Calculations on a neutral Se vacancy (site 3 of 3) in PtPdSe3S (P21) (24-atom cell) with rev-vdW-DF2 yield a mean outward NN displacement Δr around the defect of -0.223 Å and a largest atomic shift in the host crystal of 0.660 Å.
With DFT (PBEsol), we obtain for V(As)[0] (site 1 of 2) in trigonal Al6SbAs5 (P31m) (36-atom cell) a mean outward NN displacement Δr around the defect of -0.269 Å and a largest atomic shift in the host crystal of 0.689 Å.
Calculations on a neutral Sc-on-Ga antisite (site 1 of 6) in ScAlGa6O12 (P1) (40-atom cell) with DFT (PBE) yield a mean outward NN displacement Δr around the defect of 0.077 Å and a largest atomic shift in the host crystal of 0.112 Å.
With rev-vdW-DF2, we obtain for Se(S)[0] in hexagonal WMoS2Se2 (P-6m2) (24-atom cell) a mean outward NN displacement Δr around the defect of 0.026 Å and a largest atomic shift in the host crystal of 0.026 Å.
Calculations on V(Te)[0] (site 5 of 5) in triclinic Bi3SbSTe5 (P1) (30-atom cell) with PBE+D3(BJ) yield a mean outward NN displacement Δr around the defect of -0.149 Å and a largest atomic shift in the host crystal of 0.359 Å.
Calculations on V(Ga)[0] (site 2 of 5) in monoclinic ordered GaP0.2As0.8 (Cm) (30-atom cell) with DFT (PBEsol) yield a mean outward NN displacement Δr around the defect of -0.266 Å and a largest atomic shift in the host crystal of 0.291 Å.
Calculations on V(Sn)[0] (site 1 of 2) in monoclinic ordered Sn0.25Ge0.375Si0.375 (Pm) (32-atom cell) with DFT (r2SCAN) yield a mean outward NN displacement Δr around the defect of -0.483 Å and a largest atomic shift in the host crystal of 1.188 Å.
Calculations on a neutral Al vacancy in Ga2AlSb3 (I-4m2) (under -1% of biaxial strain in the (001) plane, 30-atom cell) with DFT (PBEsol) yield a mean outward NN displacement Δr around the defect of -0.375 Å and a largest atomic shift in the host crystal of 0.386 Å.
Calculations on V(Se)[0] in tetragonal EuY2Se4 (europium yttrium selenide) (I-42d) (28-atom cell) with DFT (PBE) yield a mean outward NN displacement Δr around the defect of -0.019 Å and a largest atomic shift in the host crystal of 0.230 Å.
With DFT (PBE), we obtain for Sn(Si)[0] (site 3 of 4) in rhombohedral ordered Sn0.2Si0.8C (R3m) (30-atom cell) a mean outward NN displacement Δr around the defect of 0.209 Å and a largest atomic shift in the host crystal of 0.253 Å.
With DFT (PBE), we obtain for V(Ba)[0] in orthorhombic Ba2SrTi3O9 (barium strontium titanium oxide) (Pmm2) (30-atom cell) a mean outward NN displacement Δr around the defect of 0.030 Å and a largest atomic shift in the host crystal of 0.133 Å.
With r²SCAN+D3(BJ), we obtain for a neutral Se-on-Sn antisite in HfSnSSe3 (P3m1) (24-atom cell) a mean outward NN displacement Δr around the defect of -0.010 Å and a largest atomic shift in the host crystal of 0.049 Å.